Q: What does r2SCAN + transition-state theory with r2SCAN vibrations give for V_Al on the Al–Zr-terminated L1_2 Zr3Al(100) surface (top atoms rearranged into the most stable geometry found in the bulk-terminated surface cell) (remark: this method missed its lab check on pure metals' adatoms; uses lower magnetic states in which it wasn't relaxed)?
A: The log10 of the defect's own diffusion coefficient in cm²/s at 300 °C is -15.7, the log10 of the surface mass-transport diffusivity δD in cm³/s at 100 °C (stoichiometric crystal) is -46.2, the log10 of the surface mass-transport diffusivity δD in cm³/s at 300 °C (stoichiometric crystal) is -33.1 and the log10 of the surface mass-transport diffusivity δD in cm³/s at 400 °C (stoichiometric crystal) is -29.5.

Q: What does r2SCAN+rVV10 give for SiH3 on the bare (101) surface of anatase TiO2 (coverage 0.86 × 10¹⁴ cm⁻², molecular state) (remark: a self-trapped state could be lower; the gap nearly closes, so it's sensitive to the cell and method)?
A: The net Bader charge on the adsorbate is 0.86 e, the vacuum level shift on adsorption is -0.56 eV and the magnitude of the adsorbate's Hirshfeld spin moment is 0.00 μB.